Computed values

formula, system, theory, remark, quadrupole coupling C_Q of ¹⁷O [MHz]
amorphous InGaZnO4 (cooled at 270 K/ps), "O atom (bonded to 2 In and 1 Zn; 3.76 Å from the defect) at interstitial H (charge -1; as a hydroxyl; nearest metals Ga at 2.3 Å, Ga at 2.6 Å, In at 2.9 Å, Ga at 2.9 Å and Zn at 3.0 Å)", LAK on r2SCAN geometries, "such values missed their lab check; a learned potential made the glass; metals trap two of the electrons, and in HSE06 such forms are almost never as stable as charge +1; includes a lasting rearrangement of the glass", 5.15